First-principles data

Calculations on the (0001) surface of D019 MoIr3 (4.4 Å thick) with PBEsol+DMFT yield a largest lasting moment of a d shell in the paramagnet of 0.102 μB, a largest instantaneous moment of a d shell of 1.798 μB and a mass enhancement of the quasiparticles of 1.028.

Calculations on Rh3Ag4 (space group I4/mmm) with PBEsol+DMFT yield a largest lasting moment of a d shell in the paramagnet of 0.314 μB, a largest instantaneous moment of a d shell of 1.292 μB and a mass enhancement of the quasiparticles of 1.339.

Calculations on Ba2Ti5O9 (space group P4/mmm) with PBEsol+DMFT yield a largest lasting moment of a d shell in the paramagnet of 0.258 μB and a largest instantaneous moment of a d shell of 1.442 μB.

With PBEsol+DMFT, we obtain for Vac_Co^{0} in CoAgCu6 (space group P4/mmm) (32-atom supercell) a largest lasting moment of a d shell in the paramagnet of 1.446 μB and a largest instantaneous moment of a d shell of 1.754 μB.